EuSO4 in P21/m; r2SCAN+rVV10; mass density: 5.44 g cm⁻³; energy relative to the most stable decomposition products: 36 meV/atom; atomization energy per atom: 5.19 eV atom⁻¹; vs experimental value: EuSO4 (BaSO4 type, Pnma): density = 5.38 g/cm³ (X-ray diffraction)
Bi$_3$Au$_2$Pd in R-3m; DFT-r2SCAN; mass density: 12.65 g cm⁻³; energy relative to the most stable decomposition products: 30 meV/atom; atomization energy per atom: 3.05 eV atom⁻¹; DOS at E$_F$: 0.42 per eV per atom
pyrite-type manganese ditelluride; r2SCAN+rVV10; mass density: 6.28 g cm⁻³; energy relative to the most stable decomposition products: -16 meV/atom; atomization energy per atom: 3.23 eV atom⁻¹; DOS at E$_F$: 0.05 per eV per atom; vs experimental value: density = 6.15 g/cm³ (from lattice constant)
CoBO3 in R-3c; r2SCAN+U; mass density: 4.99 g cm⁻³; energy relative to the most stable decomposition products: 48 meV/atom
K2TiS3 in C2/m; DFT-r2SCAN; mass density: 2.59 g cm⁻³; energy relative to the most stable decomposition products: 112 meV/atom; atomization energy per atom: 4.03 eV atom⁻¹
Lu2CuNbO6 in Pnnm; DFT-r2SCAN; mass density: 7.76 g cm⁻³; atomization energy per atom: 6.63 eV atom⁻¹
Ru$_5$V$_2$Ta$_3$ in P2/m; DFT-PBE; mass density: 12.59 g cm⁻³; energy relative to the most stable decomposition products: 12 meV/atom; atomization energy per atom: 7.17 eV atom⁻¹; DOS at E$_F$: 0.82 per eV per atom
CuTl$_2$LiS$_2$ in P-4m2; DFT-r2SCAN; mass density: 6.96 g cm⁻³; energy relative to the most stable decomposition products: 14 meV/atom; atomization energy per atom: 3.24 eV atom⁻¹
Ni$_2$Ta$_5$Ge$_3$ in C2/m; DFT-r2SCAN; mass density: 13.71 g cm⁻³; energy relative to the most stable decomposition products: 134 meV/atom; atomization energy per atom: 6.36 eV atom⁻¹; DOS at E$_F$: 0.61 per eV per atom
MnCoSr$_2$O$_6$ in I4/mmm; r2SCAN+U; mass density: 5.61 g cm⁻³; DOS at E$_F$: 0.445 per eV per atom
potassium chromate in P-3m1; DFT-r2SCAN; mass density: 2.65 g cm⁻³; energy relative to the most stable decomposition products: 33 meV/atom; atomization energy per atom: 4.48 eV atom⁻¹; vs experimental value: K2CrO4 (Pnma): density = 2.72 g/cm³ (293 K)
V2O5 in Fdd2; DFT-PBEsol; mass density: 2.06 g cm⁻³; vs experimental value: V2O5 (rhombic, Pmmn): density = 3.357 g/cm³ (291 K)